compound	system	theory	remark	E(TS) − E(neutral DB) − E(H2, gas) − E(hole at GaN VBM) [eV]
a Ga dangling bond (backed by three N) near the interface of SiO2 on the polar faces of GaN	0.7 Å into the GaN from interface 1, the Ga face, (0001), of GaN against SiO2, total charge +1, reaction: Ga-H + H on an anion → bare Ga + H2	HSE06	one path at one site in one model; an end point may not be fully relaxed; r2SCAN's zero-point terms may not suit the hybrids; not checked against measurements	-3.00